{"formula": "Ba2TlInBr5Cl", "sg": "P1", "case": "fixed Sr2TlInBr5Cl cell", "xc": "evGW@r2SCAN", "calculated Eg (direct) [eV]": 5.552}
{"formula": "ZnGaAsS", "sg": "R3m", "xc": "HISS", "calculated Eg (direct) [eV]": 2.399}